[r²SCAN] orthorhombic rhodium bismuth antimonide Rh2BiSb (space group Pmn21), (101) slab (remark: on the Bi side of (101), next to Rh): barrier to splitting adsorbed H2 in r2SCAN = 0.01 eV, energy of H2's fragments side by side in r2SCAN = -0.30 eV, transition-state energy for splitting H2 in r2SCAN = -0.17 eV
[r²SCAN] Ba2TaN3 (space group C2/c), (010) surface (remark: on (010), next to Ba and N): barrier to splitting adsorbed H2 in r2SCAN = 0.05 eV, transition-state energy for splitting H2 in r2SCAN = -0.07 eV, energy of H2's fragments side by side in r2SCAN = -0.58 eV
[r²SCAN] monoclinic Cu2CdSnTe3Se (space group Cm), (010) slab (remark: on (010), next to Cu): barrier to splitting adsorbed H2 in r2SCAN = 0.76 eV, barrier to splitting gaseous H2 in r2SCAN = 0.69 eV, transition-state energy for splitting H2 in r2SCAN = 0.69 eV
[r²SCAN] triclinic Sc4SeS4 (space group P-1), (103) slab (remark: on (103), next to Sc and Se): barrier to splitting adsorbed H2 in r2SCAN = 1.57 eV, barrier to splitting gaseous H2 in r2SCAN = 1.39 eV, energy of H2's fragments side by side in r2SCAN = 1.33 eV, transition-state energy for splitting H2 in r2SCAN = 1.39 eV